First-principles data

a single Al adatom at a B step (with a triangular microfacet) of Cu(111) by r2SCAN+rVV10 (remark: this method missed its lab check on barriers; the adatom is metastable, as it's lower once it enters or rearranges the surface) => hop barrier on the terrace at the top of the step 0.042 eV, energy barrier for hops parallel to the step, at its lower edge 0.305 eV, activation energy for hopping down over the step edge, starting at the upper edge 0.515 eV, ES barrier for descent by hopping, E_saddle(step) − E_saddle(terrace) 0.452 eV, interlayer diffusion barrier by the exchange (push-out) mechanism, from the upper step edge 0.064 eV, Ehrlich–Schwöbel barrier via atomic exchange (saddle-point energy at the step minus that on the terrace) 0.000 eV